Calculated properties

Calculations on 4H-SiC (P63mc) doped with 7.6×10²⁰ cm⁻³ S (1.56% of the C sublattice) (ordered neutral dopants, h site next to 4 Si, undoped-host r2SCAN lattice, site symmetry Cs, no SOC) with r²SCAN (remark: not checked against measurements; another form is close in energy, and other methods may prefer it) yield a doping-induced shift of the lowest level of the split conduction band edge of -0.886 eV, a spectral weight of the lowest sublevel of the split CBM of 13 %, a shift with doping of the next-to-lowest level of the split conduction band minimum (CBM) of -0.041 eV, an unfolded spectral weight of the second-lowest component of the split conduction band minimum of 75 %, a change in energy on doping of the third-lowest component of the split conduction band edge of 0.139 eV and a spectral weight of the third-lowest CBM-derived level of 7 %. With TASK on r²SCAN geometries, we obtain for InAs (F-43m) with a substitutional lead concentration of 1.1×10²¹ cm⁻³ (6.25% of the indium sublattice) (ordered doping with neutral centers, lattice parameters constrained to undoped r2SCAN+rVV10 values, excluding spin-orbit coupling) (remark: not checked against measurements; its carriers are neither clearly free nor bound; the conduction band edge is ill-defined) a majority-spin energy shift due to doping of the lowest-lying state of the split conduction band bottom of -0.430 eV, a spectral weight of the lowest majority-spin level of the split conduction band minimum of 77 %, an energy change from undoped to doped crystal for the second-lowest majority-spin sublevel of the conduction band minimum of 0.807 eV and a percentage spectral weight of the second-lowest split CBM level, majority-spin channel of 22 %. With TASK on r²SCAN geometries, we obtain for Si3Ge (P-4m2) with S on 6.25% of the Ge sites (7.5×10²⁰ cm⁻³) (ordered alloy, periodic array of neutral dopants, at the undoped r2SCAN lattice, no spin-orbit coupling) (remark: not checked against measurements; its carriers are neither clearly free nor bound; the conduction band edge is ill-defined) a doping-induced shift of the lowest level of the split conduction band edge of -0.355 eV, a spectral weight of the lowest sublevel of the split CBM of 73 %, a shift with doping of the next-to-lowest level of the split conduction band minimum (CBM) of 0.264 eV and an unfolded spectral weight of the second-lowest component of the split conduction band minimum of 18 %.